Computed values

Ca2MgAg3 (P-3m1), Na substituting for Ca (site 2 of 3), 1 in 12
functional: PBEsol
density of states within about 0.4 eV of the Fermi level: 0.501 states/eV per atom